DFT results

compound, space group, case, functional, energy of the lowest plasmon for the best-conducting or the mean polarisation [eV]
Zr2TiS3Cl3, Pmmn, "wavelength: 633, thickness: 10", "r2SCAN+rVV10, for the best-conducting or the mean polarisation", 2.14
La4Nb4W5O27, P4/mmm, "wavelength: 633, thickness: 10", "r2SCAN, for the best-conducting or the mean polarisation", 2.00
Zn₂GaAl₃, P6₃/mmc, -, "r2SCAN, for the best-conducting or the mean polarisation", 14.73
CuAl₅, Cmcm, -, "r2SCAN, for the best-conducting or the mean polarisation", 16.37